Compound; Space group; Functional; Result
AgScSe2; P42/m; PBEsol; mean electron mass 1.16 electron masses
monoclinic LuBiSi₂O₇; C2; vdW-DF-cx; volume 13.2 Å³ per atom